Q: What does DFT (PBEsol) give for the (010) surface of CaMg2S3 [Immm] (10.8 Å film)?
A: The ionization energy is 5.24 eV.

Q: What does PET-OMat-S (machine-learned potential) give for a neutral aluminum vacancy (site 1 of 3) in orthorhombic Al5 Rh6 Ti1 [Cmmm, #65] (36-atom cell, from the pure elements)?
A: The defect formation energy is 1.93 eV.

Q: What does DFT (r2SCAN) give for a (010)-oriented orthorhombic Ru1 Ti3 surface [Cmcm, #63] (4.4 Å film)?
A: The density of states within about 0.2 eV of the Fermi level is 1.264 states/eV per atom.

Task: estimate the r2SCAN+D4 result for zinc incorporated on the cadmium sublattice (4-fold site) in orthorhombic Cd2 O1 S1 [Pnma, #62] (1 in 16).
Answer: substitution energy -0.68 eV

Task: estimate the DFT (PBEsol) result for a neutral scandium vacancy in tetragonal Co2 In1 Sc1 [P4/mmm, #123] (32-atom cell).
Answer: density of states within about 0.4 eV of the Fermi level 0.920 states/eV per atom

Task: estimate the DFT (r2SCAN) result for half-Heusler ZrNiGe [F-43m].
Answer: bulk modulus 149 GPa

Task: estimate the MS-PBEl result for tetragonal Ce1 Ge1 Ti1 [P4/nmm, #129].
Answer: net moment 0.68 μB/atom

Task: estimate the PBEsol+DMFT result for chlorine incorporated on the fluorine sublattice in cubic F6 Mn1 Ti1 [Fm-3m, #225] (1 in 24).
Answer: largest lasting moment of a d shell in the paramagnet 4.912 μB and largest instantaneous moment of a d shell 4.921 μB

Task: estimate the hybrid DFT (HSE06) result for a neutral bismuth vacancy in monoclinic Al1 Bi1 O6 Sr2 [P2_1/c, #14] (40-atom cell, from the pure elements) (remark: doubtful: two programs disagree under PBEsol).
Answer: defect formation energy 9.34 eV

Task: estimate the RPA@r2SCAN result for orthorhombic B1 V1 [Pnma, #62].
Answer: energy of formation -0.84 eV/atom
In the lab, B1 V1 (Cmcm) shows a formation enthalpy of -138.49 kJ/mol (298 K).

Q: What does HSE06+D3(BJ) give for antimony incorporated on the mercury sublattice in orthorhombic F1 H1 Hg1 O1 [P2_12_12_1, #19] (1 in 8)?
A: The theoretical widest gap near the Fermi level is 2.491 eV and the theoretical gap between filled and empty levels is 0.000 eV.

Task: estimate the BEEF-vdW result for the (100) surface of KNa2VSe4 [I-42m] (7.5 Å film).
Answer: electron affinity 4.61 eV